ordered Cs0.5Rb0.5MgSb (P4mm, no. 99) / DFT (PBEsol) / ΔHf: -0.60 eV per atom
NbMoAl10 (P312, no. 149) / DFT (PBEsol) / ΔHf: -0.23 eV per atom
Al2AsSb (P3m1) / PBEsol+D3 (remark: doubtful: it includes the strain energy of another functional's geometry) / ΔHf: -0.23 eV per atom
GaAlNP (P222_1, no. 17) / r2SCAN meta-GGA / ΔHf: -0.60 eV per atom
Mg3ZnGe2O8 (Cm) / DFT (PBEsol) / ΔHf: -2.11 eV per atom
LuPt2Si2 (I4/mmm) / DFT (PBEsol) / ΔHf: -1.00 eV per atom
Hg4SSe2Te (R3m) / rev-vdW-DF2 / ΔHf: -0.13 eV per atom
LaScCu2O2Te2 (P4mm, no. 99) / SevenNet-l3i5 (machine-learned potential) / ΔHf: -1.77 eV per atom